Calculated properties

Within GGA-PBEsol, In3GaP4 (R3m, #160) is found to have a lattice parameter a of 4.081 angstrom and a c-axis length of 80.11 angstrom.

Within r²SCAN, Ti4MoAl3 (P4/mmm, #123) is found to have a lattice parameter a of 4.336 angstrom and a c-axis length of 6.785 angstrom.

Within r²SCAN, YGa3As4 (Pmm2, #25) is found to have a lattice parameter a of 4.099 angstrom, a b-axis lattice constant of 8.394 angstrom, a c-axis length of 5.912 angstrom, a density ρ of 4.879 g/cm3, a mean nearest-neighbor separation of 2.503 angstrom and a mean separation ⟨d⟩ between arsenic and its 3 closest neighbors of 2.504 angstrom.

Within r²SCAN, titanium incorporated on the calcium sublattice in CaF2 (Pnma, #62) (substitution level 1/8) is found to have a lattice parameter a of 5.910 angstrom, a b-axis lattice constant of 3.551 angstrom, a c-axis length of 6.980 angstrom, an average bond length at the dopant site (7 nearest neighbors) of 2.231 angstrom and a lattice volume change on a per-atom basis of -1.083 %.

Sr3Pd4Sn7 (P-1, #2) was studied in r²SCAN, where its lattice parameter a equals 4.628 angstrom, its b-axis lattice constant equals 8.933 angstrom and its c-axis length equals 9.134 angstrom.

Mg2Zn4S3Se3 (Cm, #8) was studied in HSE, where its lattice parameter a equals 20.76 angstrom, its b-axis lattice constant equals 3.984 angstrom and its c-axis length equals 6.922 angstrom.

Within GGA-PBEsol, SmPdZn (P-62m, #189) is found to have a lattice parameter a of 7.140 angstrom, a c-axis length of 4.063 angstrom, a density ρ of 8.948 g/cm3, a mean nearest-neighbor separation of 2.781 angstrom and a minimum distance between any two atoms of 2.650 angstrom.

Sn substituting for Al (site 1 of 2) in In2AlAs3 (Pm) (1 in 4) was studied in r²SCAN, where its lattice parameter a equals 7.342 angstrom, its b-axis lattice constant equals 4.283 angstrom, its c-axis length equals 10.39 angstrom, its average bond length at the dopant site (4 nearest neighbors) equals 2.687 angstrom and its lattice volume change on a per-atom basis equals 2.988 %.